Simulation summary

With transition-state theory on ωB97M-V//r2SCAN+rVV10, we obtain for the etch step (*Si)2SiCl2 + HCl(g) → (*Si)SiCl3 + *SiH (HCl breaking the Si-Si back bond; once the site has reacted with 1 HCl) on Si(111) covered by 1 ML Cl (one per top Si atom) (lateral cell area of 1.15 nm²) (remark: r2SCAN+rVV10 missed its lab check on barriers; includes the strain of a crowded layer) a log10 of the rate in s⁻¹ at which a free site reacts over the barrier with the gas at 1 Torr, 25 °C of -44.7, a log10 of the rate in s⁻¹ at which a free site reacts over the barrier with the gas at 1 Torr, 250 °C of -24.2, a log10 of the rate in s⁻¹ at which a free site reacts over the barrier with the gas at 1 Torr, 600 °C of -13.2 and a base-10 logarithm of the forward rate constant in s⁻¹ at 25 °C, with the adsorbed state as the initial state of -38.4.

Calculations on the reaction O-SiHMe2* + H → O-SiHMe(CH2)* + H2 (hydrogen abstraction by a radical; following O-H* + SiH2Me2 → O-SiHMe2* + H2; the grafted Si is bonded to one O of the surface) on (101) surface of α-cristobalite SiO2 with 4.9 Q³ silanols per nm² (periodic cell with a 1.63 nm² cross section) with transition-state theory on RPBE//r2SCAN+rVV10 (remark: not checked against measurements) yield a decadic logarithm of the rate of passage over the barrier (s⁻¹ per empty site) starting from gas at 1 Torr and 100 °C of 2.3, a decadic logarithm of the rate of passage over the barrier (s⁻¹ per empty site) starting from gas at 1 Torr and 200 °C of 3.0, a decadic logarithm of the rate of passage over the barrier (s⁻¹ per empty site) starting from gas at 1 Torr and 300 °C of 3.4 and a decadic logarithm of the rate of passage over the barrier (s⁻¹ per empty site) starting from gas at 1 Torr and 400 °C of 3.7.